DFT results

Formula	Functional	Remark	Distance to the nearest Se atom (at its lowest site) [Å]	Height above the clean surface's outermost atom (at its lowest site) [Å]	Bader charge (at its lowest site) [e]	Magnitude of its Hirshfeld spin moment (at its lowest site) [μB]
individual gallium adatom on the surface of monolayer 1T-PtSe2	r²SCAN+rVV10	may depend on the cell and k-mesh	2.78	1.82	0.56	0.00